formula, case, functional, remark, core-level Ni 2p3/2 binding-energy shift (relative to the substrate's own line) [eV]
clean NiSi(010) surface (indexed in Pnma with b as the shortest axis), "surface Ni atom (bonded to 4 Si, and to Cl and Mo of the adsorbate; 0.4 Å above the adsorbate-free surface's top heavy atom) beside intact adsorbed MoO2Cl2, coverage = 0.89/nm2", RPBE ΔSCF on r2SCAN+rVV10 geometries, "its lab check passed, but had no case like this; the thin slab distorts; the surface is metastable, as it has a lower form", -0.81